{"formula": "GaTiTaO6", "sg": "P42nm", "case": "O vacancy", "xc": "the study of a defect (r2SCAN, against HSE06's band edges, with one trapped carrier's self-interaction removed)", "mid-gap formation energy of an O vacancy at the oxygen-poor limit [eV]": -0.62}